Simulation summary

DFT (r2SCAN) run on MoSi2 (C11b), (112)[1-10] symmetric tilt GB, Co on Mo site, one solute per 0.82 nm² of GB, occupying the Mo site that is most compressed (remark: not checked against measurements) finished: segregation energy from a substitutional site in bulk MoSi2 (negative if bound) = -0.57 eV
RPBE run on Cl substituting for Mo at the coincidence interface of tetragonal MoSi2(110) with Ta-terminated WC-type TaN(0001), one solute atom per 0.71 nm², matched at 4:9 surface cells, rotated by 0.1°, TaN strained by 2.8% and 2.5% (remark: not checked against measurements; an idealized interface, with no sites tried inside the TaN) finished: segregation energy from a substitutional site in bulk MoSi2 (negative if bound) (most stable site) = -2.92 eV